First-principles data

Formula & Symmetry & System & Method & Cleavage energy E$_{cl}$ [J m⁻²] \\
\hline
ordered MoS$_{0.5}$Se$_{0.5}$Te & #8 & ultrathin sheet, 4-layer & PET-MAD-S 1.6+D3(BJ) (machine-learned potential) & 0.51 \\
Sn$_4$PtS$_8$Se$_2$ & #8 & ultrathin sheet, 2-layer & PET-MAD-S 1.6+D3(BJ) (machine-learned potential) & 0.33 \\
In$_3$Ga$_3$SeTe$_5$ & #8 & ultrathin sheet, 1L & r2SCAN+D4 & 0.21 \\
ordered W$_{0.6}$Mo$_{0.4}$S$_2$ & #8 & ultrathin sheet, 1L & rVV10 & 0.46 \\
BiSeI & #11 & ultrathin sheet, 3-layer & r2SCAN+D3(BJ) & 0.23 \\
Ca$_2$SCl$_2$ & #166 & ultrathin sheet, 3-layer & rev-vdW-DF2 & 0.17 \\
Sn3GeSSe7 & Cm & sheet, 1 layer & PET-MAD-S 1.6+D3(BJ) (machine-learned potential) & 0.31 \\
Te$_2$Se & #160 & ultrathin sheet, 1L & DFT-LDA & 0.30 \\
ordered ZrSe$_{1.5}$Te$_{0.5}$ & #12 & ultrathin sheet, 1L & rVV10 & 0.39 \\
SbSeCl & P3m1 & sheet, 4 layers & r2SCAN+D3(BJ) & 0.36 \\
Pd$_3$V$_2$S$_8$ & #164 & ultrathin sheet, 1L & r2SCAN+D3(BJ)-ATM & 0.40 \\
rhombohedral lithium hexachloroiridate(IV) & R$\bar{3}$ & 2D form, 1-layer & rVV10 & 0.28 \\
W3MoS4Te4 & Cm & sheet, 2 layers & rVV10 & 0.40 \\
Ge$_3$As$_2$P & #12 & ultrathin sheet, 2-layer & rVV10 & 0.48 \\
ordered In$_{0.875}$Ga$_{0.125}$Se & #160 & ultrathin sheet, 2-layer & vdW-DF & 0.24 \\
Bi2Te3-type In2Te3 & R-3m & sheet, 1 layer & optB88-vdW & 0.44 \\
InSiTe3 & C2/m & sheet, 2 layers & HSE06+D3 & 0.20 \\
NbS2Br2 & C2/m & sheet, 3 layers & rVV10 & 0.31 \\
GeC & #10 & ultrathin sheet, 1L & rVV10 & 0.45 \\
SiSe$_2$ & #115 & ultrathin sheet, 2-layer & rVV10 & 0.35 \\
ordered WSe$_{0.5}$Te$_{1.5}$ & #8 & ultrathin sheet, 4-layer & rVV10 & 0.49 \\
InGaSe$_3$ & #12 & ultrathin sheet, 2-layer & r2SCAN+D3(BJ) & 0.31 \\
Sb$_2$STe$_2$ & #6 & ultrathin sheet, 1L & HSE06+D3 & 0.24 \\
Cu$_2$SnBr$_6$ & #148 & ultrathin sheet, 3-layer & HSE06+D3 & 0.19 \\